Q: What does HSE give for GaTi3 (#223)?
A: The calculated electronic band gap is 0.00 eV.

Q: What does r²SCAN give for Cu3AuSc4 (#123)?
A: The mass per unit volume is 6.691 g/cc, the average nearest-neighbor distance ⟨dNN⟩ is 2.825 Å, the a is 4.626 Å, the length of lattice vector c is 6.580 Å and the average Cu-site bond length (8 nearest neighbors) is 2.829 Å.

Q: What does r²SCAN give for CdZnSr2O2Se2 (#8)?
A: The mh* (harmonic average over directions) is 0.477 m_e.

Q: What does r²SCAN give for Hf3ZrGe4Sb4 (I4mm) (at 1 GPa)?
A: The softest optical mode frequency at q = 0 (negative if unstable) is 89.09 1/cm.

Q: What does EAM (force field) give for TaTi5 (#189)?
A: The softest optical mode frequency at q = 0 (negative if unstable) is 92.96 1/cm.

Q: What does PET-OMat-S (machine-learned potential) give for Sn4CGe3 (#115)?
A: The ΔEf is 0.35 eV atom⁻¹.

Task: estimate the GGA-PBEsol result for Ruddlesden-Popper Sr2TiO4 (I4/mmm).
Answer: static εr 58.7
As measured, Sr2TiO4 (I4/mmm) has a static permittivity of 50.

Q: What does OFR2 give for Ru2N (#58)?
A: The ΔEf is 0.31 eV atom⁻¹.

Task: estimate the GGA-PBEsol result for Cu5Ta (#189).
Answer: electrical resistivity at 300 K 13.4 μΩ·cm

Q: What does PBEsol+D3(BJ) give for InCu2 (#63)?
A: The DOS near EF (about ±0.2 eV) is 0.273 states/eV per atom.

Q: What does GGA-PBEsol give for CdZn3Mg6 (#8) (remark: doubtful: it relaxed to a cell whose proportions differ from the given one's by over 8%)?
A: The DOS near EF (about ±0.4 eV) is 0.326 states/eV per atom, the highest Γ-point phonon frequency of the simulation cell is 296.9 1/cm and the formation energy referenced to the Immm phases of Mg3Zn2 and Mg3Cd2 is 5.978 meV atom⁻¹.

Task: estimate the GGA-PBEsol result for GaAuMgSr (#160) (remark: without LO-TO splitting).
Answer: highest optical phonon frequency at Γ 235 1/cm